{"compound": "PaFeAsN", "space_group": "P4/nmm", "method": "r2SCAN", "bare plasma frequency ωpl [eV]": 1.27, "RMS Fermi velocity [×10⁵ m/s]": 2.26, "figure of merit ρ0λ [×10⁻¹⁶ Ω m²]": 79.7, "lowest plasma frequency ωp [eV]": 0.96, "maximum plasma frequency [eV]": 1.40, "ρ0λ along the best axis [×10⁻¹⁶ Ω m²]": 68.3}
{"compound": "Y2Ru5Ga9", "space_group": "I4/mmm", "method": "r2SCAN", "bare plasma frequency ωpl [eV]": 2.39, "RMS Fermi velocity [×10⁵ m/s]": 4.33, "figure of merit ρ0λ [×10⁻¹⁶ Ω m²]": 43.2, "lowest plasma frequency ωp [eV]": 2.22, "maximum plasma frequency [eV]": 2.70, "ρ0λ along the best axis [×10⁻¹⁶ Ω m²]": 38.5}
{"compound": "LiMgPdSn-type VFeCoSi", "method": "r2SCAN", "bare plasma frequency ωpl [eV]": 1.66, "RMS Fermi velocity [×10⁵ m/s]": 1.98, "figure of merit ρ0λ [×10⁻¹⁶ Ω m²]": 37.5, "degree of spin polarization of the current [%]": 67}
{"compound": "LaNiZn2", "space_group": "Cmcm", "method": "r2SCAN", "bare plasma frequency ωpl [eV]": 4.07, "RMS Fermi velocity [×10⁵ m/s]": 5.32, "figure of merit ρ0λ [×10⁻¹⁶ Ω m²]": 16.4, "lowest plasma frequency ωp [eV]": 3.13, "maximum plasma frequency [eV]": 4.88, "ρ0λ along the best axis [×10⁻¹⁶ Ω m²]": 11.7}
{"compound": "La2Mg4NiRh", "space_group": "Amm2", "method": "r2SCAN", "bare plasma frequency ωpl [eV]": 3.29, "RMS Fermi velocity [×10⁵ m/s]": 3.88, "figure of merit ρ0λ [×10⁻¹⁶ Ω m²]": 18.6, "lowest plasma frequency ωp [eV]": 2.50, "maximum plasma frequency [eV]": 3.95, "ρ0λ along the best axis [×10⁻¹⁶ Ω m²]": 13.0}
{"compound": "ordered Cu4Se0.5S2.5", "space_group": "F-43m", "method": "r2SCAN", "bare plasma frequency ωpl [eV]": 2.22, "RMS Fermi velocity [×10⁵ m/s]": 3.54, "figure of merit ρ0λ [×10⁻¹⁶ Ω m²]": 36.8}
{"compound": "Dy2Rh3Sn5", "space_group": "Cmc21", "method": "r2SCAN", "bare plasma frequency ωpl [eV]": 3.19, "RMS Fermi velocity [×10⁵ m/s]": 4.49, "figure of merit ρ0λ [×10⁻¹⁶ Ω m²]": 23.2, "lowest plasma frequency ωp [eV]": 1.42, "maximum plasma frequency [eV]": 4.85, "ρ0λ along the best axis [×10⁻¹⁶ Ω m²]": 10.7}
{"compound": "Sr5C4S", "space_group": "Cm", "method": "r2SCAN+rVV10", "bare plasma frequency ωpl [eV]": 2.00, "RMS Fermi velocity [×10⁵ m/s]": 3.93, "figure of merit ρ0λ [×10⁻¹⁶ Ω m²]": 50.5, "lowest plasma frequency ωp [eV]": 0.45, "maximum plasma frequency [eV]": 2.52, "ρ0λ along the best axis [×10⁻¹⁶ Ω m²]": 33.6}
{"compound": "BaIn2GaGe", "space_group": "Imm2", "method": "r2SCAN", "bare plasma frequency ωpl [eV]": 4.24, "RMS Fermi velocity [×10⁵ m/s]": 9.17, "figure of merit ρ0λ [×10⁻¹⁶ Ω m²]": 26.8, "lowest plasma frequency ωp [eV]": 1.73, "maximum plasma frequency [eV]": 5.59, "ρ0λ along the best axis [×10⁻¹⁶ Ω m²]": 16.0}
{"compound": "LaHfFe10", "space_group": "Pmmm", "method": "r2SCAN", "bare plasma frequency ωpl [eV]": 3.44, "RMS Fermi velocity [×10⁵ m/s]": 3.22, "figure of merit ρ0λ [×10⁻¹⁶ Ω m²]": 16.6, "lowest plasma frequency ωp [eV]": 2.64, "maximum plasma frequency [eV]": 3.81, "ρ0λ along the best axis [×10⁻¹⁶ Ω m²]": 13.3}
{"compound": "Ba3Pd2O7", "space_group": "I4/mmm", "method": "r2SCAN", "bare plasma frequency ωpl [eV]": 3.60, "RMS Fermi velocity [×10⁵ m/s]": 3.70, "figure of merit ρ0λ [×10⁻¹⁶ Ω m²]": 17.9, "lowest plasma frequency ωp [eV]": 0.29, "maximum plasma frequency [eV]": 4.41, "ρ0λ along the best axis [×10⁻¹⁶ Ω m²]": 12.0}
{"compound": "Ba5Rh2Au", "space_group": "I4/mcm", "method": "r2SCAN", "bare plasma frequency ωpl [eV]": 2.10, "RMS Fermi velocity [×10⁵ m/s]": 2.61, "figure of merit ρ0λ [×10⁻¹⁶ Ω m²]": 32.5, "lowest plasma frequency ωp [eV]": 2.00, "maximum plasma frequency [eV]": 2.28, "ρ0λ along the best axis [×10⁻¹⁶ Ω m²]": 29.8}
{"compound": "La8Ru3Rh2", "space_group": "C2/m", "method": "r2SCAN", "bare plasma frequency ωpl [eV]": 1.86, "RMS Fermi velocity [×10⁵ m/s]": 3.62, "figure of merit ρ0λ [×10⁻¹⁶ Ω m²]": 55.1, "lowest plasma frequency ωp [eV]": 1.74, "maximum plasma frequency [eV]": 1.94, "ρ0λ along the best axis [×10⁻¹⁶ Ω m²]": 51.5}
{"compound": "PbAlIrO6", "space_group": "P-31c", "method": "r2SCAN", "bare plasma frequency ωpl [eV]": 0.48, "RMS Fermi velocity [×10⁵ m/s]": 1.25, "figure of merit ρ0λ [×10⁻¹⁶ Ω m²]": 293, "lowest plasma frequency ωp [eV]": 0.28, "maximum plasma frequency [eV]": 0.56, "ρ0λ along the best axis [×10⁻¹⁶ Ω m²]": 225}
{"compound": "Hf2O", "space_group": "Pnnm", "method": "r2SCAN", "bare plasma frequency ωpl [eV]": 3.16, "RMS Fermi velocity [×10⁵ m/s]": 4.94, "figure of merit ρ0λ [×10⁻¹⁶ Ω m²]": 25.5, "lowest plasma frequency ωp [eV]": 2.47, "maximum plasma frequency [eV]": 3.69, "ρ0λ along the best axis [×10⁻¹⁶ Ω m²]": 19.4}
{"compound": "Mg4Cu3", "space_group": "I4/mmm", "method": "r2SCAN", "bare plasma frequency ωpl [eV]": 7.30, "RMS Fermi velocity [×10⁵ m/s]": 11.1, "figure of merit ρ0λ [×10⁻¹⁶ Ω m²]": 10.6, "lowest plasma frequency ωp [eV]": 7.13, "maximum plasma frequency [eV]": 7.39, "ρ0λ along the best axis [×10⁻¹⁶ Ω m²]": 10.0}
{"compound": "Y2CO", "space_group": "C2/c", "method": "r2SCAN", "bare plasma frequency ωpl [eV]": 0.84, "RMS Fermi velocity [×10⁵ m/s]": 3.04, "figure of merit ρ0λ [×10⁻¹⁶ Ω m²]": 245, "lowest plasma frequency ωp [eV]": 0.70, "maximum plasma frequency [eV]": 0.95, "ρ0λ along the best axis [×10⁻¹⁶ Ω m²]": 213}
{"compound": "V2CoRh", "space_group": "P4/mmm", "method": "r2SCAN", "bare plasma frequency ωpl [eV]": 5.31, "RMS Fermi velocity [×10⁵ m/s]": 3.66, "figure of merit ρ0λ [×10⁻¹⁶ Ω m²]": 7.00, "lowest plasma frequency ωp [eV]": 4.39, "maximum plasma frequency [eV]": 5.71, "ρ0λ along the best axis [×10⁻¹⁶ Ω m²]": 5.77}
{"compound": "Zr3Cu2Al", "space_group": "P4/mmm", "method": "r2SCAN", "bare plasma frequency ωpl [eV]": 3.26, "RMS Fermi velocity [×10⁵ m/s]": 3.49, "figure of merit ρ0λ [×10⁻¹⁶ Ω m²]": 18.7, "lowest plasma frequency ωp [eV]": 3.16, "maximum plasma frequency [eV]": 3.46, "ρ0λ along the best axis [×10⁻¹⁶ Ω m²]": 16.7}
{"compound": "Ba3SiN3", "space_group": "Cmce", "method": "r2SCAN+rVV10", "bare plasma frequency ωpl [eV]": 1.62, "RMS Fermi velocity [×10⁵ m/s]": 3.92, "figure of merit ρ0λ [×10⁻¹⁶ Ω m²]": 75.6, "lowest plasma frequency ωp [eV]": 0.09, "maximum plasma frequency [eV]": 2.04, "ρ0λ along the best axis [×10⁻¹⁶ Ω m²]": 48.3}
{"compound": "SrCo2AsP", "space_group": "I4mm", "method": "r2SCAN", "bare plasma frequency ωpl [eV]": 4.05, "RMS Fermi velocity [×10⁵ m/s]": 4.68, "figure of merit ρ0λ [×10⁻¹⁶ Ω m²]": 14.7, "lowest plasma frequency ωp [eV]": 2.44, "maximum plasma frequency [eV]": 4.65, "ρ0λ along the best axis [×10⁻¹⁶ Ω m²]": 11.4}
{"compound": "La3RhIn3Si2", "space_group": "P-62m", "method": "r2SCAN", "bare plasma frequency ωpl [eV]": 2.34, "RMS Fermi velocity [×10⁵ m/s]": 4.30, "figure of merit ρ0λ [×10⁻¹⁶ Ω m²]": 39.5, "lowest plasma frequency ωp [eV]": 2.02, "maximum plasma frequency [eV]": 2.88, "ρ0λ along the best axis [×10⁻¹⁶ Ω m²]": 23.7}
{"compound": "CrFe2CoP2", "space_group": "Pmc2_1", "method": "r2SCAN", "bare plasma frequency ωpl [eV]": 0.81, "RMS Fermi velocity [×10⁵ m/s]": 0.85, "figure of merit ρ0λ [×10⁻¹⁶ Ω m²]": 67.9, "lowest plasma frequency ωp [eV]": 0.61, "maximum plasma frequency [eV]": 0.98, "ρ0λ along the best axis [×10⁻¹⁶ Ω m²]": 49.5}
{"compound": "Ca2NiCuSn4", "space_group": "Amm2", "method": "r2SCAN", "bare plasma frequency ωpl [eV]": 4.39, "RMS Fermi velocity [×10⁵ m/s]": 7.01, "figure of merit ρ0λ [×10⁻¹⁶ Ω m²]": 18.5, "lowest plasma frequency ωp [eV]": 3.41, "maximum plasma frequency [eV]": 4.87, "ρ0λ along the best axis [×10⁻¹⁶ Ω m²]": 14.6}